DFT results

Compound  Symmetry  Theory  Remark  Result
tetragonal Mg4AuIn2  I4/mmm, No. 139  r2SCAN  metallic, and in good metals electrons carry most of the heat  electronic part of the thermal conductivity at room temperature derived from the electrical resistivity via the W–F law 94 W/(m·K); K/μ 2.24; speed of sound (longitudinal) 3.90 km s⁻¹; vt 2.06 km s⁻¹; mean sound velocity vm 2.31 km s⁻¹; ΘD 244 K; κL,min 0.57 W/(m·K)
K3Tm2BiTe6  C2/m  HSE06  4f levels left out  calculated Eg 2.75 eV